[LDA on r2SCAN+rVV10 geometries] a free-standing (110) film of 12 cation layers cut from monoclinic (P21/c) ZrO2, bare (remark: not checked against measurements): surface energy (mean of both faces) = 1.56 J m⁻², E − E(bulk monoclinic P21/c) = 313.7 meV per cation, abs. face-to-face vacuum-level offset = 0.00 eV
[r2SCAN on r2SCAN+rVV10 geometries] freestanding HfO₂ membrane with (1̄01) faces and 8 cation layers, derived from the monoclinic P21/c polymorph, bare slab subjected to a biaxial strain of -3% (remark: not checked against measurements): surface energy (mean of both faces, relative to the equally strained crystal) = 1.54 J m⁻², excess energy over the strain-free bulk monoclinic polymorph (P21/c) = 468.6 meV per cation, energy of the equally strained parent crystal relative to the unstrained bulk monoclinic (P21/c) phase = 76.1 meV per cation, abs. face-to-face vacuum-level offset = 0.00 eV
[PBEsol on r2SCAN+rVV10 geometries] substrate-free Hf₀.₅Zr₀.₅O₂ film 8 cation layers thick, cut parallel to the (100) plane of the tetragonal P42/nmc crystal, indexing cell: 3.6 × 3.6 × 5.2 Å, cation order: alternating Hf/Zr planes, H₂O coverage: 4 per 37 Å² cell on each face (remark: the same calculation in r2SCAN+rVV10 missed its lab check): surface energy (mean of both faces, relative to the crystal and free H2O at 0 K) = -0.58 J m⁻²
[LDA on r2SCAN+rVV10 geometries] a free-standing (100) film of 6 cation layers cut from brookite (Pbca) TiO2, indexed on a 9.2 × 5.4 × 5.1 Å cell, with 1 NH3 taken up on each face per 28 Å² cell (remark: not checked against measurements): surface energy (mean of both faces, relative to the crystal and free NH3 at 0 K) = 0.21 J m⁻², total-energy change on adsorption per NH₃ added to the pristine slab (negative if stabilizing) = -1.741 eV